Calculated properties

Ge3Sb2Se3Te3 (Cm) | r²SCAN | Se–neighbour distance averaged over the 2 closest atoms: 2.709 Å